Computed values

Crystal  System  Functional  Remark  Ground-state Bader charge of C [e]  Final-state partial charge on C from Bader analysis, including the charge of the core hole [e]  Bader electrons gained by the adsorbate upon core-hole creation (overestimates the charge transfer)
OH-terminated amorphous SiO2 (4.1 OH nm⁻²)  C atom (in a molecule with no bond to the surface; bonded to 3 H and C; one of 3 alike) of intact adsorbed NEt3, coverage = 0.69/nm2  r²SCAN on r²SCAN+rVV10 geometries  one small patch, and a learned potential made the glass; the surface is metastable, as it has a lower form; at best metastable, as a reacted form is lower  0.03  -1.12  0.05